CdSnSbP (Cc), temp. 600 K | r2SCAN+rVV10 | κL along a 2.7 W m⁻¹ K⁻¹ | κph ∥ b 2.6 W m⁻¹ K⁻¹ | c-axis phonon thermal conductivity kph 2.7 W m⁻¹ K⁻¹